Formula  Symmetry  Method  net magnetic moment μ [μ_B/atom]
Ga2LiO13Ta3Zr  P21  DFT-HSE06  0.00
In16PbS16Se7  Cm  HSEsol  0.00
AlNaNi2O6  Pmm2  r2SCAN+U+rVV10  0.00
ordered CoSe0.5S1.5  Pm  DFT-r2SCAN  0.33
LaN3W  C2/c  DFT (LDA)  0.00
C41Si39  C2  DFT-r2SCAN  0.00
Ag7AlHg4Se8Sn3TcTe8  P1  r2SCAN+rVV10  0.16
Au3GeTe4  I-42m  r2SCAN+rVV10  0.00
B2CS  I-42d  DFT-HSE06  0.00
NbV3C2  Imma  DFT-r2SCAN  0.00
LaCoSi3  C2/m  DFT-r2SCAN  0.00
monoclinic B12C2Mg  -  DFT-r2SCAN  0.00